Calculated properties

When the gas-phase reaction YCl3(py) → YCl3 + pyridine (py: pyridine) is calculated with a collision-limit estimate on PBE0-D3(BJ) (remark: not checked against measurements), the log10 of an upper bound on the high-pressure rate constant in s⁻¹ (200 °C) is 0.8.
When the gas-phase reaction RhCl2 → RhCl + Cl is calculated with a collision-limit estimate on CCSD(T)//PBE0-D3(BJ) (remark: not checked against measurements; spin-orbit coupling is treated only roughly; the program warned about an electronic state), the log10 of an upper bound on the high-pressure rate constant in s⁻¹ (200 °C) is -17.4, the log10 of an upper bound on the high-pressure rate constant in s⁻¹ (300 °C) is -11.5 and the log10 of an upper bound on the high-pressure rate constant in s⁻¹ (400 °C) is -7.3.
We ran a collision-limit estimate on PBE0-D3(BJ) on the gas-phase reaction Lu(OMe)3 → Lu(OMe)2 + OMe (remark: not checked against measurements) and found that its log10 of an upper bound on the high-pressure rate constant in s⁻¹ (200 °C) is -27.6, its log10 of an upper bound on the high-pressure rate constant in s⁻¹ (300 °C) is -19.5 and its log10 of an upper bound on the high-pressure rate constant in s⁻¹ (400 °C) is -13.8.
When the gas-phase reaction Ru(CO)4(PEt3) → Ru(CO)4 + PEt3 is calculated with a collision-limit estimate on r2SCAN-D4//PBE0-D3(BJ) (remark: not checked against measurements), the log10 of an upper bound on the high-pressure rate constant in s⁻¹ (200 °C) is -2.3, the log10 of an upper bound on the high-pressure rate constant in s⁻¹ (300 °C) is 1.6 and the log10 of an upper bound on the high-pressure rate constant in s⁻¹ (400 °C) is 4.3.
We ran a collision-limit estimate on ωB97M-V//PBE0-D3(BJ) on the gas-phase reaction [Sr(Me-amd)2]2 → 2 Sr(Me-amd)2 (Me-amd: N,N'-dimethylacetamidinato) (remark: not checked against measurements) and found that its log10 of an upper bound on the high-pressure rate constant in s⁻¹ (200 °C) is -2.6, its log10 of an upper bound on the high-pressure rate constant in s⁻¹ (300 °C) is 1.1 and its log10 of an upper bound on the high-pressure rate constant in s⁻¹ (400 °C) is 3.8.
When the gas-phase reaction Zr(NH2)(OMe)3 → Zr(NH2)(OMe)2 + OMe is calculated with a collision-limit estimate on ωB97M-V//PBE0-D3(BJ) (remark: not checked against measurements), the log10 of an upper bound on the high-pressure rate constant in s⁻¹ (200 °C) is -32.7, the log10 of an upper bound on the high-pressure rate constant in s⁻¹ (300 °C) is -23.7 and the log10 of an upper bound on the high-pressure rate constant in s⁻¹ (400 °C) is -17.4.